First-principles data

At the RPBE on r²SCAN geometries level, an extra K atom in amorphous Ru46W28N26 (relaxed from the largest voids, mean over sites) (remark: the same calculation in r2SCAN missed its lab check; a learned potential made the glass; single hops understate the barrier to diffusion) shows a smallest single-jump activation barrier of 2.99 eV and a solution energy at the transition state of the lowest-barrier hop (bulk K reference) of 4.60 eV.

At the r²SCAN with half a core hole level, an O atom (neighbours Zn at 1.94 Å (which has 4 O), Zn at 1.94 Å (4 O), In at 2.06 Å (5 O)) in amorphous In-Zn oxide (In:Zn = 1:5) (defect-free, quenched sample 6, 1 eV broadening, energy scale calibrated to ZnO's measured peak) (remark: not checked against measurements; a learned potential made the glass) shows an O K-edge peak absorption cross section (single peak) of 1.18 Mb.

At the r²SCAN+rVV10 with HSE06 band edges level, As_{i} in antimonselite (Sb2Se3) (remark: a lower state may be missing) shows a trap level Et − Ev (+3/+1) of 0.73 eV, a trap depth Ec − Et (+3/+1) of 0.68 eV, a trap level Et − Ev (+1/-1) of 0.78 eV and a trap depth Ec − Et (+1/-1) of 0.64 eV.

At the HSE06 ΔSCF on r²SCAN geometries level, the C_{N}-Hf_{Al} complex in wurtzite AlN (P63mc, hexagonal) (charge 0, atom: Al with 3 N at 1.90 to 1.91 Å and 1 C at 1.92 Å, 1.9 Å from the defect) (remark: such values missed their lab check, which had only other elements) shows an Al 2p BE shift vs. pristine crystal of -0.59 eV.

According to PBEsol ΔSCF on r²SCAN geometries, an added O atom (bonded to 5 W at 1.93 to 2.31 Å; 2.5 Å into the electrode from the electrode's outer plane) at interstitial O (2.5 Å into the electrode from the electrode's outer plane) in a stack of W(110)-electrode/monoclinic HfO2(010)/W(110)-electrode structure (remark: atoms' shifts narrowly missed their lab check; one small model of the interface) has an O 1s XPS peak position in binding energy (EF = 0, calibrated to one measured peak) of 532.52 eV.

According to HSE06//r²SCAN+rVV10, the removal of one surface atom as TiBr4(g) on bare tetragonal SrTiO3(001), SrO-ended, after 5.0 O per nm² were each replaced by 2 Br (lateral cell area of 1.21 nm²) (remark: not checked against measurements; a rebuilt layer, which a real surface needn't reach; an upper bound) has an E_rem, lowest value among the sites found, any ligands sourced from the surface of 5.94 eV.

At the LAK on r²SCAN geometries level, an In atom (neighbours O at 2.07, 2.16, 2.23 and 2.24 Å; nearest metal In at 3.17 Å; 1.92 Å from the defect) with the most spin in its sphere at an O vacancy holding one H (charge 0; as H on metal; the missing O was bonded to 2 In and 1 Zn; nearest metals In at 1.9 Å, In at 2.1 Å, Zn at 2.1 Å, Ga at 3.3 Å and Zn at 3.4 Å) in amorphous InGaZnO4 (cooled at 3 K/ps) (remark: a learned potential made the glass; it may ionize in a larger cell; this form is never the stable one in HSE06) shows a Ns↑ − Ns↓ in the atom's PAW sphere of 0.120 electrons, a l = 1 projected spin population in the atom's PAW augmentation sphere of 0.057 electrons and an on-site d spin population (PAW sphere) of 0.001 electrons.

According to r²SCAN+rVV10, the reaction Si-O + NH3 → Si-NH2 + H-O of one molecule with one Si-O bond in amorphous TiSi2O6 (at one 1.64 Å bond picked for a low transition state, with the attacked Si bonded to 4 O, and the leaving O to 1 Si and 1 Ti at an angle of 140° to the bond) (remark: a learned potential made the glass; rough, as the saddle's unstable mode wasn't resolved) has a ZPE correction to the TS energy (relative to the gas-phase molecule and the empty glass) of 0.14 eV.

At the r²SCAN on HSE06 geometries level, the Al_{Zr}-Ta_{Hf} complex in HfZrO4 (Pc, monoclinic) (polar orthorhombic phase, alternating Hf/Zr (001) layers, charge state -1, S = 1/2, approximately C1 symmetry) shows an integrated spin density summed over all Al sites of 0.00 electrons, an integrated spin density summed over all Hf sites of 0.05 electrons, an integrated spin density summed over all O sites of 0.23 electrons, an integrated spin density summed over all Ta sites of 0.64 electrons and an integrated spin density summed over all Zr sites of 0.07 electrons.

According to PBEsol ΔSCF on r²SCAN+rVV10 geometries, a Ga atom (in C12H31GaN3; bonded to 3 N, and to O of the surface) of reacted Ga(NEt2)3 (turned into C12H31GaN3 (with H from the slab, on O)) on α-cristobalite SiO2(101) with 4.9 Q³ silanols/nm² (surface coverage 0.61 nm⁻²) (remark: its lab check passed, but had no case like this; its calibration, in a metal, may not carry over; other products may be lower) has a binding energy Eb of the gallium 2p3/2 level with respect to the vacuum level of the surface without adsorbates (calibrated to one measured line) of 1122.75 eV.

According to BEEF-vdW on rescaled rev-vdW-DF2 geometries, Ir-substituted Ti5Si3(0001) (one Si replaced in the terminating Si/Ti plane) (remark: the same calculation in rev-vdW-DF2 missed its lab check on pure metals; reference state: run without spin, though it may be magnetic) has an energy of segregation from the corresponding site 5.1 Å deep to this site (negative if favorable) of -0.34 eV.

According to ωB97X-D3(BJ), the insertion TiI4(g) + SiHCl(g) → Ti(SiHClI)I3(g) has a separation in the product of the titanium and iodine atoms whose bond was cleaved of 3.98 Å, a Ti–I Mayer bond order in the product (broken bond) of 0.07, a length of the newly formed Ti–Si bond in the product of 2.49 Å, a product Mayer bond order for the newly created Ti–Si bond of 0.91, a length of the newly formed Si–I bond in the product of 2.42 Å and a product Mayer bond order for the newly created Si–I bond of 1.15.